DFT results

ωB97M(2)//PBE0-D3(BJ) run on gas-phase reaction Al(C2H5)2(MeCp) → AlH(C2H5)(MeCp) + C2H4 (remark: the same calculation in ωB97M-V missed its lab check) finished: reaction enthalpy ΔrH at T = 298 K = 113.4 kJ mol⁻¹
HSE06 on r2SCAN geometries run on amorphous In-Ga-Zn oxide (In:Ga:Zn = 1:3:6), Zn atom (bonded to 4 O; 3.62 Å from the defect) at an O vacancy (charge +2; the missing O was bonded to 1 In and 2 Zn; nearest metals In at 2.3 Å, Zn at 2.6 Å, Zn at 2.9 Å, Zn at 2.9 Å and Zn at 3.1 Å) (remark: such values missed their lab check; a learned potential made the glass) finished: zinc-67 quadrupolar coupling C_Q = 25.8 MHz
HSE06 on r2SCAN+rVV10 geometries run on α-PbO2-type TiO2 with 2 La for Ti and 1 O vacancy in 12 formula units, lowest arrangement found, stress-free, space group P-1 (remark: not checked against measurements; the α-PbO2-type cell is probably only metastable; the α-PbO2-type cell is partly reconstructed; the α-PbO2-type cell's phonons weren't tested) finished: computed band gap = 4.04 eV
HSE06 (relaxed in HSE06) run on O-site F dopant in amorphous InGaZnO (In/Ga/Zn = 1/1/2), O site with In–O bonds of 2.04 and 2.17 Å and Zn–O bonds of 2.07 and 2.10 Å before substitution (remark: a learned potential made the glass; not checked against measurements; one site in one model) finished: reaction energy Er for occupying the vacant O site from ½F2 (charge state going from 0 to +1, electron chemical potential at the CBM, negative if downhill) = -3.48 eV, reaction energy Er for occupying the vacant O site from ½F2 (charge state going from +2 to +1, electron chemical potential at the CBM, negative if downhill) = -4.87 eV